Computed values

rhombohedral Sr3Ta4O12F2 (R-3m, #166) was studied in r2SCAN meta-GGA, where its heat of formation equals -3.41 eV/atom.

Hf3Si4AsTe (Pmmn) was studied in r2SCAN meta-GGA, where its heat of formation equals -0.60 eV/atom.

Within r2SCAN meta-GGA, monoclinic Pd2AlGe (P21, #4) is found to have a heat of formation of -0.59 eV/atom.

trigonal CsMg6Hf11Cd3ZnB30 (P31m, #157) was studied in r2SCAN meta-GGA, where its heat of formation equals -0.68 eV/atom.

Within r2SCAN meta-GGA, Cs2BaSiO4 (Cmce) is found to have a heat of formation of -2.63 eV/atom.

Within r2SCAN meta-GGA, trigonal Sc3Ti13C8 (P-3m1, #164) is found to have a heat of formation of -0.70 eV/atom.

tetragonal Cs2MgZnAs2 (P-4m2, #115) was studied in r2SCAN+rVV10, where its heat of formation equals -0.71 eV/atom.

Within r2SCAN meta-GGA, hexagonal Ta3CdP2S2 (P-62m, #189) is found to have a heat of formation of -0.99 eV/atom.

Within r2SCAN meta-GGA, orthorhombic La2RhTaO7 (Imma, #74) is found to have a heat of formation of -2.95 eV/atom.

Within r2SCAN+rVV10, Cu3ZnTi24Se48I (Pm) is found to have a heat of formation of -1.21 eV/atom.

MgAl28O42 (P3) was studied in r2SCAN meta-GGA, where its heat of formation equals -3.23 eV/atom.

Within r2SCAN+rVV10, monoclinic AgZnInTe3 (Cm, #8) is found to have a heat of formation of -0.38 eV/atom.